DFT results

HSE06 predicts that GaK2F5 (P4/mmm, tetragonal) has a volume of 17.5 Å³ per atom.